Computed values

| Crystal | Symmetry | Theory | Computed energy gap [eV] |
|---|---|---|---|
| Al3 Fe1 In2 Y3 | P-62m | DFT (r2SCAN) | 0.0 |